Simulation summary

orthorhombic Ca3 Ge1 Te4 [Pmn2₁] | r²SCAN+rVV10 | calculated direct gap Eg^dir 1.75 eV | calculated electronic band gap Eg with SOC included 1.55 eV
triclinic Ba1 La1 Nb1 Ni1 O6 [P1] | r²SCAN+U | total magnetic moment per atom 0.00 μB per atom